Compound, Space group, Theory, States at Fermi level with spin-orbit coupling [per eV per atom], Cohesive energy with spin-orbit coupling [eV/atom]
TaCo4Al3, I4/mmm, r2SCAN, 0.25, 5.10